Calculated properties

formula; space group; case; theory; remark; result; experiment
NaCl-type YAs; -; uniaxial [001] strain of -2.25%, laterally clamped; CHGNet 0.3.0 (machine-learned potential); -; "elastic strain energy 4.496 meV/atom; stress along the uniaxial loading direction (positive for tension) -2.665 GPa"; -
WMoO6; P21; -; SCAN; doubtful: it includes the strain energy of another functional's geometry; formation enthalpy -2.2 eV atom⁻¹; -
Hf3TiO8; I-42m; +2.4% uniaxial strain along [110]; GGA-PBE; -; calculated lowest direct band-gap energy E_dir 3.470 eV; -
Zn7S6Se; Imm2; -0.5% (001) biaxial strain; MACE-MPA-0 (machine-learned potential); -; "elastic strain energy 0.244 meV/atom; average in-plane normal stress (+ tensile, − compressive) -0.382 GPa"; -
MgAl3; Cmmm; +3% (001) biaxial strain; MACE-MPA-0 (machine-learned potential); -; softest optical mode frequency at q = 0 (negative if unstable) 75.01 cm-1; -
SnGe; F-43m; -; AM05+SOC; doubtful; near-Fermi-level density of states (DOS, window half-width ≈ 0.2 eV) 0.058 states/eV per atom; -
CoNiCu2; Pmm2; +0.5% uniaxial strain parallel to [001]; GGA-PBE; -; "near-Fermi-level density of states (DOS, window half-width ≈ 0.2 eV) 0.986 states/eV per atom; mean Fermi speed 2.610 10⁵ m/s; spin polarization P close to the Fermi level -60.95 %; maximum spin magnetic moment on a single atom 1.665 μB; elastic strain energy 0.126 meV/atom; stress along the uniaxial loading direction (positive for tension) 1.084 GPa"; -
MgCrO2; R-3m; -; GGA-PBEsol; not the ground state; "crystallographic density Dx 4.979 g cm⁻³; average nearest-neighbor distance ⟨dNN⟩ 2.077 angstrom; a-axis lattice constant 2.927 angstrom; unit-cell parameter c 14.61 angstrom; average distance from the Cr site to its 6 nearest neighbors 2.095 angstrom"; -
Sn2As2O7; P21/c; -; MACE-MPA-0 (machine-learned potential); -; softest optical mode frequency at q = 0 (negative if unstable) -104.3 cm-1; -
BiSb; P2/m; +3% shear, axes [001] and [010]; GGA-PBEsol; -; "elastic strain energy 1.396 meV/atom; tangential stress 0.460 GPa"; -
SnGe2SiO8; Immm; +4.5% uniaxial strain along [001]; GGA-PBEsol; -; "a-axis lattice constant 5.778 angstrom; unit-cell edge length b 6.294 angstrom; unit-cell parameter c 6.675 angstrom; crystallographic density Dx 5.747 g cm⁻³; average nearest-neighbor distance ⟨dNN⟩ 1.849 angstrom; minimum distance from Si to its nearest neighbors 1.750 angstrom"; -
Ga2AlP2Sb; Imm2; -2.25% biaxial strain in the (001) plane; GGA-PBE; -; volume per atom 23 Å3/atom; -
LiSbTe2; R-3m; -; GGA-PBEsol; -; conduction-band effective mass 0.15 mₑ; -
Ta2Nb4Se15; Cm; -; r²SCAN; -; mean first-shell distance at the Se site 2.620 angstrom; -
Cd3ZnS4; Pm; -; GLLB-SC; -; conduction-band effective mass 0.18 mₑ; -
SiC; P-6m2; -; GGA-PBE; -; "crystallographic density Dx 3.649 g cm⁻³; average nearest-neighbor distance ⟨dNN⟩ 2.094 angstrom; a-axis lattice constant 2.861 angstrom; unit-cell parameter c 2.574 angstrom; minimum distance from Si to any other atom 2.094 angstrom"; SiC (6H, P63mc): density = 3210 kg/m³ (300 K)